DFT results

Crystal  Symmetry  Case  Functional  Remark  Formation energy [eV]
CHf₂N  P-3m1  neutral carbon vacancy (V_C), 36-atom cell, from the pure elements  GGA-PBE  doubtful: it includes the strain energy of another functional's geometry  0.92
BeNi3Al2  Cmmm  neutral Al-on-Ni antisite (12-fold site), 24-atom cell, from the pure elements  LAK  doubtful: it includes the strain energy of another functional's geometry  1.00
Nb₅Te₄  I4/m  neutral carbon interstitial (Cᵢ), 27-atom cell, Te-rich  GGA-PBE  doubtful: it includes the strain energy of another functional's geometry  1.83
MgO₂Zn  Cm  neutral native zinc interstitial (Znᵢ), 36-atom cell, from the pure elements  GGA-PBEsol  -  4.16